| formula | space group | method | result |
|---|---|---|---|
| Sr₂RuNbO₆ | P4/mmm, No. 123 | DFT-PBEsol | volume 12.5 Å³/atom |
| LiAuCl₂ | P4/mmm, No. 123 | DFT-r2SCAN | computed band gap 0.88 eV |